DFT results

## NiSi2 (space group Fm-3m), interstitial Cu
DFT-r2SCAN results
remark: the real crystal may never be dilute in its defects
relaxation volume V_rel calculated with a supercell of 192 lattice sites: 11.2 Å³
nearest defect atom–Si distance: 2.44 Å
Bader charge of the Cu defect atom: 0.13 e

## wurtzite AlN, defect pair of a N vacancy and Mg replacing Al, energetically preferred configuration in each charge state
DFT-r2SCAN results
remark: not checked against measurements
ΔV_rel (q = +1, EF = EV): 6.8 Å³
relaxation volume (charge state +1, electron reservoir at the CBM): 13.5 Å³
biaxial strain coefficient of the formation energy ((001) plane, tensile strain positive) in charge state +1, Fermi energy at the valence-band maximum: -61 meV/%
dE_f/dε for uniaxial stress ∥ [100] (ε > 0 in tension, q = +1, EF = E_VBM, min. over orientations): -28 meV/%
formation energy change per unit tensile strain under [100] uniaxial stress, highest value over orientations, q = +1, EF at the valence band maximum: -19 meV/%

## wurtzite GaN, Cd replacing Ga, energetically preferred configuration in each charge state
DFT-r2SCAN results
remark: not checked against measurements
defect relaxation volume for q = 0: 8.2 Å³
biaxial strain coefficient of the formation energy, (001) plane, tensile strain positive, charge state q = 0: -125 meV/%
lowest slope of formation energy vs. tensile strain among defect orientations, uniaxial stress along [100], charge 0: -78 meV/%
strain derivative of the defect formation energy for uniaxial stress along [100] (tensile strain positive), charge state 0, maximum over defect orientations: -24 meV/%

## AlRu (space group Pm-3m, No. 221), P interstitial defect, energetically preferred site, P with 2 Al and 4 Ru neighbors
DFT-r2SCAN results
remark: rough, from a coarse k-mesh
relaxation volume: 21.1 Å³

## hexagonal La2O3 (space group P-3m1, No. 164), defect pair of a La vacancy and N replacing O, energetically preferred configuration in each charge state
DFT-r2SCAN results
remark: not checked against measurements
ΔV_rel (q = +1, EF = EV): 2.8 Å³
relaxation volume (charge state +1, electron reservoir at the CBM): 3.1 Å³

## alpha-Al2O3 (space group R-3c, No. 167), defect pair of an O self-interstitial and a H interstitial defect, energetically preferred configuration in each charge state
DFT-r2SCAN results
remark: not checked against measurements
ΔV_rel (q = -1, EF = EV): 12.9 Å³
relaxation volume (charge state -1, electron reservoir at the CBM): 4.9 Å³
biaxial strain coefficient of the formation energy ((001) plane, tensile strain positive) in charge state -1, Fermi energy at the valence-band maximum: -351 meV/%
dE_f/dε for uniaxial stress ∥ [100] (ε > 0 in tension, q = -1, EF = E_VBM, min. over orientations): -217 meV/%
formation energy change per unit tensile strain under [100] uniaxial stress, highest value over orientations, q = -1, EF at the valence band maximum: -77 meV/%

## monoclinic HfO2, defect pair of an O vacancy and Si replacing Hf, energetically preferred configuration in each charge state
DD-r2SCAN results
remark: not checked against measurements
ΔV_rel (q = +2, EF = EV): -2.6 Å³
relaxation volume (charge state +2, electron reservoir at the CBM): -0.1 Å³
biaxial strain coefficient of the formation energy ((001) plane, tensile strain positive) in charge state +2, Fermi energy at the valence-band maximum: 193 meV/%
formation energy strain slope, uniaxial tension ∥ [100], q = +2, EF − E_VBM = 0: 84 meV/%

## rock-salt MgO, Au replacing Mg, energetically preferred configuration in each charge state
DD-r2SCAN results
remark: not checked against measurements
defect relaxation volume for q = 0: 10.1 Å³

## c-In2O3, Al replacing In, energetically preferred configuration in each charge state
DFT-r2SCAN results
remark: not checked against measurements
defect relaxation volume for q = 0: -11.9 Å³
biaxial strain coefficient of the formation energy, (001) plane, tensile strain positive, charge state q = 0: 126 meV/%
lowest slope of formation energy vs. tensile strain among defect orientations, uniaxial stress along [110], charge 0: 34 meV/%
strain derivative of the defect formation energy for uniaxial stress along [110] (tensile strain positive), charge state 0, maximum over defect orientations: 51 meV/%

## CoSi2 (space group Fm-3m, No. 225), Pt replacing Si
DFT-r2SCAN results
relaxation volume V_rel calculated with a supercell of 192 lattice sites: 5.8 Å³
nearest defect atom–Co distance: 2.37 Å
Bader charge of the Pt defect atom: -0.69 e

## AuAl2 (space group Fm-3m), interstitial H, most stable site, H next to 1 Au and 2 Al
DFT-r2SCAN results
remark: rough, from a coarse k-mesh
relaxation volume: 3.8 Å³

## N3Nb4 (space group I4/mmm, No. 139), V_{Nb} migration, diffusion of the material's own atoms
DFT-r2SCAN results
relaxation volume Ω_rel of the lowest-energy state: -3.6 Å³
defect relaxation volume in the saddle-point configuration: -2.7 Å³

## beta-N4Si3, Sn replacing Si, energetically preferred configuration in each charge state
DFT-r2SCAN results
remark: not checked against measurements
ΔV_rel (q = -2, EF = EV): 10.4 Å³
relaxation volume (charge state -2, electron reservoir at the CBM): 5.8 Å³
biaxial strain coefficient of the formation energy ((001) plane, tensile strain positive) in charge state -2, Fermi energy at the valence-band maximum: -355 meV/%
dE_f/dε for uniaxial stress ∥ [100] (ε > 0 in tension, q = -2, EF = E_VBM, min. over orientations): -245 meV/%
formation energy change per unit tensile strain under [100] uniaxial stress, highest value over orientations, q = -2, EF at the valence band maximum: 26 meV/%

## Si2Ti (space group Fddd, No. 70), V_Si–Cl complex, Cl coordination: 5 Ti + 9 Si
DFT-r2SCAN results
remark: rough, from a coarse k-mesh
relaxation volume: 3.1 Å³

## AlCu (space group C2/m, No. 12), Al-on-Cu antisite, site with mult. 2, site symm. 2/m, unit cell with beta = 125°
DFT-r2SCAN results
relaxation volume V_rel calculated with a supercell of 100 lattice sites: 6.7 Å³

## L12 Al3Sc, W replacing Al
DFT-r2SCAN results
remark: not checked against measurements
relaxation volume: 2.3 Å³
lower bound over defect orientations of the formation energy change per unit tensile biaxial strain in the (001) plane: -46 meV/%
largest (most positive or least negative) strain derivative of the formation energy among defect orientations, (001) biaxial tension: 26 meV/%
dE_f/dε for uniaxial stress ∥ [100] (ε > 0 in tension, min. over orientations): -49 meV/%
maximum ∂E_form/∂ε over orientations, uniaxial tension along [100] with lateral relaxation: 11 meV/%

## monoclinic Ga2O3, Ca replacing Ga, energetically preferred configuration in each charge state
DFT-HSE06 results
remark: not checked against measurements
ΔV_rel (q = +1, EF = EV): 13.8 Å³
relaxation volume (charge state +1, electron reservoir at the CBM): 21.2 Å³

## cubic CaF2, Li interstitial defect, in the most stable geometry along its diffusion pathway
DFT-PBEsol results
remark: not checked against measurements
ΔV_rel (q = +1, EF = EV): 4.4 Å³
relaxation volume (charge state +1, electron reservoir at the CBM): 15.2 Å³

## C (space group Fd-3m, No. 227), Re substitutional, energetically preferred configuration in each charge state
DFT-HSE06 results
ΔV_rel (q = +1, EF = EV): 14.3 Å³
relaxation volume (charge state +1, electron reservoir at the CBM): 15.2 Å³
biaxial strain coefficient of the formation energy ((001) plane, tensile strain positive) in charge state +1, Fermi energy at the valence-band maximum: -741 meV/%
formation energy strain slope, uniaxial tension ∥ [110], q = +1, EF − E_VBM = 0: -367 meV/%

## Ni2Si (space group Pnma, No. 62), O interstitial defect, energetically preferred site, O with 2 Si and 4 Ni neighbors
DFT-r2SCAN results
remark: rough, from a coarse k-mesh
relaxation volume: 8.8 Å³

## bcc Fe, lattice vacancy
DFT-PBEsol results
remark: the same calculation in RPBE missed its lab check
relaxation volume: -4.2 Å³
strain derivative of the formation energy under tensile biaxial strain in the (110) plane: 74 meV/%
slope of defect formation energy vs. axial tensile strain, uniaxial stress in the [100] direction: 18 meV/%

## zinc-blende Si0.5Ge0.5 (space group F-43m, No. 216), F interstitial defect, chemically ordered alloy, most stable configuration at every charge state
DFT-r2SCAN results
remark: the same atoms are lower as another defect; not checked against measurements
ΔV_rel (q = +1, EF = EV): 16.1 Å³
relaxation volume (charge state +1, electron reservoir at the CBM): 13.3 Å³
biaxial strain coefficient of the formation energy ((001) plane, tensile strain positive) in charge state +1, Fermi energy at the valence-band maximum: -110 meV/%
dE_f/dε for uniaxial stress ∥ [110] (ε > 0 in tension, q = +1, EF = E_VBM, min. over orientations): -96 meV/%
formation energy change per unit tensile strain under [110] uniaxial stress, highest value over orientations, q = +1, EF at the valence band maximum: -10 meV/%

## HfZrO4 (space group Pc), interstitial Ge, an ordered alloy, in the lowest form on its migration path
DFT-PBEsol results
remark: a rival form or path lies close; not checked against measurements
defect relaxation volume for q = 0: 14.9 Å³

## B31 NiSi, Ni-on-Si antisite
RPBE results
remark: not checked against measurements
relaxation volume: -0.5 Å³
strain derivative of the formation energy under tensile biaxial strain in the (001) plane: 92 meV/%
slope of defect formation energy vs. axial tensile strain, uniaxial stress in the [100] direction: -22 meV/%

## AlNi (space group Pm-3m, No. 221), B interstitial migration, rate-limiting transition state for 3D diffusion, B with 4 Ni and 2 Al neighbors
DFT-r2SCAN results
remark: rough, from a coarse k-mesh
relaxation volume: 12.7 Å³

## α-quartz O2Si (space group P3_221, No. 154), Os replacing Si, energetically preferred configuration in each charge state
DFT-r2SCAN results
remark: not checked against measurements
ΔV_rel (q = +1, EF = EV): 6.3 Å³
relaxation volume (charge state +1, electron reservoir at the CBM): 21.2 Å³

## Ta2N (space group P-31m), O migration by the interstitial mechanism, at the highest saddle for diffusion within the (001) plane, O next to 4 Ta
DFT-r2SCAN results
remark: rough, from a coarse k-mesh
relaxation volume: 7.0 Å³

## cubic Y2O3 (space group Ia-3), interstitial O, in its lowest form at each charge
DFT-HSE06 results
remark: not checked against measurements
defect relaxation volume for q = 0: 7.8 Å³
min. slope of formation energy vs. (001) biaxial tensile strain across orientational variants of the defect, charge 0: -102 meV/%
(dE_f/dε_∥)_max over orientations, (001) biaxial strain, tension positive, q = 0: -49 meV/%
lowest slope of formation energy vs. tensile strain among defect orientations, uniaxial stress along [110], charge 0: -77 meV/%
strain derivative of the defect formation energy for uniaxial stress along [110] (tensile strain positive), charge state 0, maximum over defect orientations: 10 meV/%

## diamond-cubic Ge (space group Fd-3m), interstitial Ar, in the lowest form on its migration path
DFT-PBEsol results
remark: the same calculation in r2SCAN missed its lab check
defect relaxation volume for q = 0: 28.6 Å³

## diamond cubic Si, Ti interstitial defect, in the most stable geometry along its diffusion pathway
DFT-PBEsol results
remark: the same calculation in r2SCAN missed its lab check
ΔV_rel (q = +1, EF = EV): 6.5 Å³
relaxation volume (charge state +1, electron reservoir at the CBM): 3.5 Å³

## hcp Ru, Si substitutional
DFT-PBEsol results
remark: this method missed its lab check
relaxation volume: -0.9 Å³
strain derivative of the formation energy under tensile biaxial strain in the (001) plane: 46 meV/%
slope of defect formation energy vs. axial tensile strain, uniaxial stress in the [100] direction: 17 meV/%

## anatase O2Ti (space group I4_1/amd, No. 141), Co replacing Ti, energetically preferred configuration in each charge state
DFT-HSE06 results
remark: not checked against measurements
ΔV_rel (q = -2, EF = EV): 4.4 Å³
relaxation volume (charge state -2, electron reservoir at the CBM): 4.8 Å³